Calculated properties

trigonal RbLiPdF6 in P312 was studied in PBEsol (remark: doubtful), where its hole mass (harmonic mean over directions) equals 6.433 m_e.

Within r2SCAN+D3(BJ), a two-dimensional structure of monoclinic Ga3TeSeS in Cm (2 layers) is found to have a hole mass (harmonic mean over directions) of 0.229 m_e.

Ca2Pb4Te2Se3S in Pmmm was studied in r2SCAN-L (remark: doubtful), where its hole mass (harmonic mean over directions) equals 0.187 m_e.

Within PBEsol, monoclinic ordered PbS0.25Te0.25Se0.5 in P21/m (remark: doubtful: the gap is so narrow that the bands may be inverted) is found to have a hole mass (harmonic mean over directions) of 0.100 m_e.

Within LDA, a two-dimensional structure of rhombohedral TiSnPtS6 in R3 (1 layer) is found to have a hole mass (harmonic mean over directions) of 0.467 m_e.

Within r²SCAN, orthorhombic CdSnSCl2 in Cmcm is found to have a hole mass (harmonic mean over directions) of 1.620 m_e.

Within AM05, monoclinic Sr2LaLuF10 in C2 (remark: doubtful) is found to have a hole mass (harmonic mean over directions) of 3.422 m_e.

orthorhombic NaCu3ZrTe2S2 in Cmm2 was studied in r²SCAN, where its hole mass (harmonic mean over directions) equals 0.514 m_e, its shear modulus (Hill average) equals 18.20 GPa, its Young's modulus (Hill average) equals 47.56 GPa, its Poisson's ratio (Hill average) equals 0.306, its longitudinal speed of sound in a polycrystal equals 3.649 km/s and its transverse speed of sound in a polycrystal equals 1.928 km/s.

monoclinic MgZnGaPN4 in Pc was studied in PBEsol, where its hole mass (harmonic mean over directions) equals 1.269 m_e, its shear modulus (Hill average) equals 93.48 GPa, its Young's modulus (Hill average) equals 238.7 GPa, its highest zone-centre vibration of the computed cell equals 909.8 cm⁻¹, its energy of mixing from Mg2GaPN4 and Zn2GaPN4 in the Pmn21 structure equals -5.774 meV/atom and its Poisson's ratio (Hill average) equals 0.277.

rhombohedral In2ZrI6 in R-3 was studied in r2SCAN+rVV10 (remark: doubtful), where its hole mass (harmonic mean over directions) equals 0.694 m_e.

tetragonal Na2CdSiSe4 in I-4 was studied in rev-vdW-DF2, where its hole mass (harmonic mean over directions) equals 1.058 m_e.

monoclinic ordered W0.4Mo0.6S2 in Cm was studied in r2SCAN+D3(BJ), where its hole mass (harmonic mean over directions) equals 0.684 m_e.